Calculations on elpasolite Cs2NaInF6 with DFT (r2SCAN) yield a theoretical VBM–CBM gap of 6.51 eV.

Calculations on BaAuP (space group P-6m2) (uniaxial strain ε = +1.5% along [0001]) with LDA (VWN) yield a theoretical VBM–CBM gap of 0.00 eV.

Calculations on Ga4AlN2As3 (space group R3m) (at 15 GPa) with hybrid DFT (HSE06) yield a theoretical VBM–CBM gap of 0.00 eV.

With hybrid DFT (HSE06), we obtain for CaFe2Si2 (space group I4/mmm) (-2% uniaxial strain along [001]) a theoretical VBM–CBM gap of 0.00 eV.

Calculations on CaAuBi (space group P63mc) (+3% biaxial strain in the (0001) plane) with hybrid DFT (HSE06) yield a theoretical VBM–CBM gap of 0.00 eV.

Calculations on AgCu2Al4 (space group Cmmm) (at the lattice parameters of RhCu2Al4) with hybrid DFT (HSE06) yield a theoretical VBM–CBM gap of 0.00 eV.

With r²SCAN+D3(BJ), we obtain for Al2BAs3 (space group Imm2) ([001]–[100] shear strain: +2.25%) a theoretical VBM–CBM gap of 1.00 eV.

Calculations on Bi3AsTe6 (space group R3m) with PBEsol0 yield a theoretical VBM–CBM gap of 1.06 eV.

With HSEsol, we obtain for Nb3AlN (space group Cmcm) (at the lattice parameters of Nb3GaN) a theoretical VBM–CBM gap of 0.00 eV.

Calculations on Au2AlGaSe4 (space group I222) with GW (G₀W₀@HSE06) yield a theoretical VBM–CBM gap of 1.72 eV.

Calculations on GeF4 (germanium tetrafluoride) (space group I-43m) with M06-2X yield a theoretical VBM–CBM gap of 12.35 eV.

With DFT-LDA, we obtain for PbCuPt2O6 (space group Cmmm) (on the lattice of PbPdPt2O6) a theoretical VBM–CBM gap of 0.00 eV.

With HISS, we obtain for C4O2S4 (space group P2_1/c) (at 1 GPa) a theoretical VBM–CBM gap of 3.85 eV.

Calculations on WSn2Se6 (space group P-6m2) with DFT (r2SCAN) yield a theoretical VBM–CBM gap of 0.00 eV.

With r²SCAN+SOC, we obtain for Ti2Sn (space group P6_3/mmc) a theoretical VBM–CBM gap of 0.00 eV.

With optB88-vdW, we obtain for LaZnGe (space group P63/mmc) (on the lattice of CaZnGe) a theoretical VBM–CBM gap of 0.00 eV.